| Formula | Case | Method | Remark | Total electron ionization cross section at 70 eV [Å²] | Total electron ionization cross section at 100 eV [Å²] | Total electron ionization cross section at 200 eV [Å²] | Total electron ionization cross section at 500 eV [Å²] | Total electron ionization cross section at 1000 eV [Å²] |
|---|---|---|---|---|---|---|---|---|
| gaseous SbCl2(NHMe) | name: dichloro(methylamido)antimony | binary-encounter-Bethe (BEB) theory on G0W0 levels//ωB97X-D3(BJ) | not checked against measurements | 17.0 | 16.2 | 12.4 | 7.06 | 4.22 |
| gaseous Ga(NEt2) | name: (diethylamido)gallium | binary-encounter-Bethe (BEB) theory on G0W0 levels//ωB97X-D3(BJ) | not checked against measurements | 17.9 | 17.3 | 13.8 | 8.32 | 5.14 |
| gaseous SnCl3(NiPr2) | name: trichloro(diisopropylamido)tin | binary-encounter-Bethe (BEB) theory on G0W0 levels//ωB97X-D3(BJ) | not checked against measurements | 33.0 | 31.8 | 24.7 | 14.3 | 8.57 |
| gaseous InH2(iPr) | name: dihydrido(isopropyl)indium | binary-encounter-Bethe (BEB) theory on G0W0 levels//ωB97X-D3(BJ) | not checked against measurements | 14.5 | 14.0 | 11.2 | 6.63 | 4.06 |
| gaseous Ta(NtBu)(NH2)3 | name: triamido(tert-butylimido)tantalum | binary-encounter-Bethe (BEB) theory on G0W0 levels//ωB97X-D3(BJ) | not checked against measurements | 28.8 | 27.9 | 22.1 | 12.9 | 7.82 |
| gaseous AlCl2(hmds) | name: (bis(trimethylsilyl)amido)dichloroaluminium | binary-encounter-Bethe (BEB) theory on G0W0 levels//ωB97X-D3(BJ) | not checked against measurements | 37.0 | 35.4 | 27.3 | 15.6 | 9.38 |
| gaseous GeH2(tBu) | name: (tert-butyl)dihydridogermanium | binary-encounter-Bethe (BEB) theory on G0W0 levels//ωB97X-D3(BJ) | not checked against measurements | 16.5 | 15.7 | 12.0 | 6.85 | 4.10 |
| gaseous GeBr3 | name: tribromogermyl radical | binary-encounter-Bethe (BEB) theory on G0W0 levels//ωB97X-D3(BJ) | not checked against measurements | 16.1 | 14.9 | 11.0 | 6.06 | 3.58 |
| gaseous Mo(NtBu)2(NH2)2 | name: diamidobis(tert-butylimido)molybdenum | binary-encounter-Bethe (BEB) theory on G0W0 levels//ωB97X-D3(BJ) | not checked against measurements | 40.1 | 38.9 | 30.8 | 18.0 | 10.9 |
| gaseous IrH2 | name: iridium dihydride | binary-encounter-Bethe (BEB) theory on G0W0 levels//ωB97X-D3(BJ) | not checked against measurements | 8.92 | 8.50 | 6.65 | 3.89 | 2.35 |
| gaseous TeOCl | name: chlorooxotellurium | binary-encounter-Bethe (BEB) theory on G0W0 levels//ωB97X-D3(BJ) | not checked against measurements | 9.64 | 9.28 | 7.24 | 4.19 | 2.52 |
| gaseous B(NH2) | name: amidoboron | binary-encounter-Bethe (BEB) theory on G0W0 levels//ωB97X-D3(BJ) | not checked against measurements | 4.82 | 4.62 | 3.61 | 2.10 | 1.27 |
| gaseous Sc(SMe)3 | name: tris(methanethiolato)scandium | binary-encounter-Bethe (BEB) theory on Hartree-Fock orbitals with an ωB97M-V threshold | not checked against measurements | 23.8 | 22.5 | 17.1 | 9.74 | 5.83 |
| gaseous LaH(OiPr)2 | name: hydridodiisopropoxolanthanum | binary-encounter-Bethe (BEB) theory on Hartree-Fock orbitals with an ωB97M-V threshold | not checked against measurements | 24.7 | 24.2 | 19.4 | 11.5 | 6.96 |
| gaseous Ni(OMe)2 | name: dimethoxonickel | binary-encounter-Bethe (BEB) theory on G0W0 levels//ωB97X-D3(BJ) | not checked against measurements | 13.0 | 13.2 | 11.5 | 7.43 | 4.71 |
| gaseous Sb4 | name: tetraantimony | binary-encounter-Bethe (BEB) theory on G0W0 levels//ωB97X-D3(BJ) | not checked against measurements | 21.0 | 18.4 | 12.7 | 6.67 | 3.87 |
| gaseous SiH3(NEtMe) | name: (ethylmethylamino)silane | binary-encounter-Bethe (BEB) theory on G0W0 levels//ωB97X-D3(BJ) | not checked against measurements | 15.7 | 15.1 | 11.8 | 6.79 | 4.08 |
| gaseous Zr(SMe)4 | name: tetrakis(methanethiolato)zirconium | binary-encounter-Bethe (BEB) theory on G0W0 levels//ωB97X-D3(BJ) | not checked against measurements | 34.3 | 32.3 | 24.5 | 13.8 | 8.26 |
| gaseous WO2Me | name: methyldioxotungsten | binary-encounter-Bethe (BEB) theory on G0W0 levels//ωB97X-D3(BJ) | not checked against measurements | 11.0 | 11.0 | 9.06 | 5.50 | 3.38 |
| gaseous InCl2(hmds) | name: (bis(trimethylsilyl)amido)dichloroindium | binary-encounter-Bethe (BEB) theory on Hartree-Fock orbitals with an ωB97M-V threshold | not checked against measurements | 33.6 | 32.7 | 25.9 | 15.2 | 9.23 |
| gaseous MoF(OH) | name: fluoro(hydroxo)molybdenum | binary-encounter-Bethe (BEB) theory on G0W0 levels//ωB97X-D3(BJ) | not checked against measurements | 8.85 | 8.90 | 7.50 | 4.65 | 2.88 |
| gaseous VO(OiPr)2 | name: diisopropoxooxovanadium | binary-encounter-Bethe (BEB) theory on G0W0 levels//ωB97X-D3(BJ) | not checked against measurements | 25.8 | 25.6 | 21.0 | 12.7 | 7.77 |
| gaseous SeH(NEt2) | name: (diethylamido)hydridoselenium | binary-encounter-Bethe (BEB) theory on Hartree-Fock orbitals with an ωB97M-V threshold | not checked against measurements | 17.4 | 16.8 | 13.1 | 7.60 | 4.58 |
| gaseous SnCl3(NEt2) | name: trichloro(diethylamido)tin | binary-encounter-Bethe (BEB) theory on G0W0 levels//ωB97X-D3(BJ) | not checked against measurements | 27.4 | 26.3 | 20.4 | 11.7 | 7.05 |
| gaseous SnMe2(NH2)2 | name: diamidodimethyltin | binary-encounter-Bethe (BEB) theory on G0W0 levels//ωB97X-D3(BJ) | not checked against measurements | 16.4 | 15.7 | 12.3 | 7.07 | 4.25 |
| gaseous RhClBr2 | name: dibromochlororhodium | binary-encounter-Bethe (BEB) theory on G0W0 levels//ωB97X-D3(BJ) | not checked against measurements; a ground state's spin is unsure | 17.6 | 16.9 | 13.2 | 7.63 | 4.59 |
| gaseous InF(NH2)2 | name: diamidofluoroindium | binary-encounter-Bethe (BEB) theory on G0W0 levels//ωB97X-D3(BJ) | not checked against measurements | 10.7 | 10.9 | 9.31 | 5.87 | 3.67 |
| gaseous SbH | name: antimony monohydride | binary-encounter-Bethe (BEB) theory on G0W0 levels//ωB97X-D3(BJ) | not checked against measurements | 5.54 | 4.92 | 3.43 | 1.82 | 1.06 |
| gaseous Y(iPr)Cl2 | name: dichloro(isopropyl)yttrium | binary-encounter-Bethe (BEB) theory on G0W0 levels//ωB97X-D3(BJ) | not checked against measurements | 20.7 | 19.8 | 15.3 | 8.77 | 5.27 |
| gaseous Si(iPr)4 | name: tetraisopropylsilane | binary-encounter-Bethe (BEB) theory on G0W0 levels//ωB97X-D3(BJ) | not checked against measurements | 40.2 | 38.6 | 30.0 | 17.3 | 10.4 |
| gaseous Hf(SiH3)4 | name: tetrakis(silyl)hafnium | binary-encounter-Bethe (BEB) theory on G0W0 levels//ωB97X-D3(BJ) | not checked against measurements | 24.5 | 22.5 | 16.4 | 9.04 | 5.34 |
| gaseous SiF3(NiPr2) | name: (diisopropylamino)trifluorosilane | binary-encounter-Bethe (BEB) theory on G0W0 levels//ωB97X-D3(BJ) | not checked against measurements | 23.9 | 24.0 | 19.9 | 12.1 | 7.42 |